* zinc blende InAs, Ge_In, q = +1: GGA-PBEsol (remark: the host's gap nearly or wholly closes in this functional) on-site force constant of Ge (in any direction) 9.4 eV/Å²
* α-Al2O3 (R-3c), C_Al, q = +1, C displaced from the lattice site after relaxation: r²SCAN on-site force constant of C (softest direction) 22.2 eV/Å², on-site force constant of C (intermediate direction) 67.9 eV/Å², on-site force constant of C (stiffest direction) 67.9 eV/Å²
* substitutional defect (CH2)_S in an unsupported 2H-MoS2 monolayer: dielectric-dependent range-separated hybrid r2SCAN (remark: a charge is only barely stable; such values missed their lab check) transition level above valence band (0/-1) 2.75 eV, transition level below conduction band (0/-1) 0.01 eV, transition level relative to the vacuum level (0/-1) -3.91 eV
* ionizing collision of an electron with a free Si(SiH3)Cl3 molecule producing Si(SiH3)Cl2 + Cl⁺ + 2e: B2GP-PLYP-D3(BJ)//ωB97X-D3(BJ) (remark: not checked against measurements) thermochemical threshold energy at 0 K 17.42 eV
* Co1 Si1 (P213), Sn_Si: r²SCAN relaxation volume (216-site supercell) 10.1 Å³, distance from the defect atom to the nearest Co atom 2.42 Å, Bader charge of the Sn defect atom 0.58 e
* one W atom on a free-standing graphene membrane with a F-terminated nanopore made by removing one six-membered ring, with 6 rim atoms bearing one F each, adatom at its adsorption site, supercell with 72 sheet atoms: r2SCAN+rVV10 work function (on the atom's side) 4.15 eV
* rhombohedral LaAlO3 (R-3c), Ru_Al: G₀W₀@r2SCAN + r2SCAN relaxation energies (remark: less sure for a partly filled d or f shell; r2SCAN misplaces the host's 4f levels; the host's gap may be too narrow; not converged with the cell's size; not checked against measurements) transition level above valence band (0/-1) 3.74 eV
* B-substituted wurtzite AlN (8.33% cation-site substitution), (0001) film, -2% epitaxial strain, one Al44B4N48 SQS supercell, single-domain state: r2SCAN+rVV10 (remark: not checked against measurements) piezoelectric constant e33 0.93 C/m², piezoelectric constant e31 -0.66 C/m², piezoelectric constant e15 -0.41 C/m², piezoelectric constant e31,f of a clamped film -0.91 C/m²
* the aqueous oxidation of the Si-Ge bond of Si(GeH3)(OH)2-GeH3 (a cluster model of SiGe) by ClO⁻, 3 further explicit waters, etchant at 1 mol/L, multistep oxidation: LC-ωPBE-D3(BJ)/SMD//B3LYP-D4 (remark: this method missed its lab check) Gibbs energy of the reactant complex relative to the separated reactants (25 °C) 17.9 kJ/mol, Gibbs energy of the intermediate relative to the separated reactants (adduct, 25 °C) 39.1 kJ/mol, Gibbs energy of the second transition state relative to the separated reactants (Ge-O forms, Si-Ge breaks and O-Cl breaks, 25 °C) 59.4 kJ/mol, Gibbs energy of the product complex relative to the separated reactants (25 °C) -429.1 kJ/mol
* aqueous complexation reaction [Ga(NH3)5(H2O)]3+ + NH3 = [Ga(NH3)6]3+ + H2O: ωB97M-V/SMD//B3LYP-D4 with no outer waters (remark: this method missed its lab check; the method's mean absolute error on like measurements is 8.1 log units) log10 of the binding constant at 25 °C 4.1, standard Gibbs energy of reaction at 25 °C -23.5 kJ/mol
* Si3 W5 (I4/mcm), Cl substituting for Si in an off-center position, 4a sublattice of Si: PBEsol + defect scattering theory (remark: not checked against measurements; spin-orbit coupling would change it) residual resistivity in the dilute limit (averaged over directions) 40.0 μΩ cm per at.%
* methylated amorphous SiO2 (a model of SiOCH), with 2.8 Si-CH3 and 1.4 OH per nm², tris(dimethylamino)silane adsorbed, 1.45 nm² cell: r2SCAN+rVV10 (remark: one patch of a glass that a learned potential made; the slab may have a lower form) change in the cell's dipole moment on adsorption (positive if its positive end points outward) 0.25 e Å, zero-point correction to the adsorption energy 0.05 eV, harmonic entropy of adsorption (250 °C, 1 bar) -201 J/(mol K)
* reaction Ru(CH2CHCHCH2)(PhEt)(g) + H2(g) → Ru(s) + PhEt(g) + 2 C2H4(g), PhEt: ethylbenzene: rev-vdW-DF2 (remark: this method missed its lab check, putting depositions too far uphill) electronic reaction energy -0.87 eV, reaction free energy with each gas at 1 bar (200 °C) -1.82 eV, reaction free energy with each gas at 1 bar (300 °C) -2.04 eV, reaction free energy with each gas at 1 bar (400 °C) -2.25 eV
* gas-phase reaction SeEt2 → SeHEt + C2H4: PBE0-D3(BJ) (remark: not checked against measurements) activation enthalpy at 298 K (one step) 246.2 kJ/mol, activation entropy at 298 K and 1 bar (one step) 12 J/(mol K)
* the reaction BH3* + F* → BH2* + HF* on Mo(111): optB88-vdW//rev-vdW-DF2 (remark: not checked against measurements) reaction energy (each species adsorbed separately) 1.37 eV
* one F atom replacing one O atom in a-InGaZnO4 at a reduced density of 5.24 g/cm³, O site with Ga–O = 1.91 Å, Zn–O = 1.95 Å and In–O = 2.17 Å before defect formation: HSE06 (relaxed in HSE06) (remark: a learned potential made the glass; not checked against measurements; one site in one model) transition level below conduction band (+1/-1) -0.06 eV
* gas-phase dipolar dissociation e⁻ + Ga(NCO) → Ga⁺ + NCO⁻ + e⁻: CCSD(T)//ωB97X-D3(BJ) (remark: not checked against measurements) thermochemical threshold energy at 0 K 7.04 eV
* anatase TiO2 co-doped with 4 Sc and 4 Ta on Ti sites per 8 formula units, energetically most favorable arrangement found, stress-free cell (P2/c): LDA (remark: not checked against measurements) calculated band gap 3.7 eV
* gaseous Ru(acac), name: (acetylacetonato)ruthenium: ωB97M-V//ωB97X-D3(BJ) (remark: a ground state's spin is unsure) ground-state spin multiplicity 2
* polar orthorhombic (Pca21) HfO2, film orientation (111), biaxial strain +1%, domain state: single, tensor axes: 1 = long axis, 3 = P direction from the fluorite reference: GGA-PBEsol (remark: not checked against measurements) elastic constant C11 363 GPa, elastic constant C22 392 GPa, elastic constant C33 385 GPa, elastic constant C23 125 GPa, elastic constant C13 105 GPa, elastic constant C12 137 GPa
* P1 Sn3 Zr5 (P63/mcm), relaxed using the r2SCAN functional: HSE product ρλ of resistivity and mean free path (constant mean free path, along a) 30.6 ×10⁻¹⁶ Ω m², product ρλ of resistivity and mean free path (constant mean free path, along c) 17.9 ×10⁻¹⁶ Ω m², product ρλ of resistivity and mean free path (constant mean free path, from the conductivity's mean over directions) 24.8 ×10⁻¹⁶ Ω m²
* gaseous WH3, name: tungsten trihydride: PBE0-D3(BJ)//ωB97X-D3(BJ) (remark: not checked against measurements; a ground state's spin is unsure) adiabatic ionization energy (the cation is rearranged) 8.57 eV
* thiospinel CuIr2S4, relaxed using the r2SCAN functional: HSE06 + Boltzmann transport with a constant relaxation time (remark: the same calculation in r2SCAN missed its lab check on Hall coefficients for a constant mean free path; the mean Hall coefficient's sign depends on the scattering that is assumed) ordinary weak-field Hall coefficient at 295 K (negative if electron-like) -1.14 ×10⁻¹⁰ m³/C
* Hf0.5Zr0.5O2 (polar orthorhombic Pca2₁) doped with Be on 9.38% of the cation sublattice and charge-balanced by vacancies on 4.69% of O sites, no applied stress, random alloy modelled by one Zr15Hf14Be3O61 SQS, single-domain, axis convention: 1 the longest axis, 3 parallel to P on the fluorite-referenced branch: HSE (remark: not checked against measurements) piezoelectric constant d33 -0.4 pm/V, piezoelectric constant d31 -3.1 pm/V, piezoelectric constant d32 -1.6 pm/V, piezoelectric constant d15 -1.1 pm/V, piezoelectric constant d24 4.8 pm/V, piezoelectric constant d33,f of a clamped film (along c) -1.86 pm/V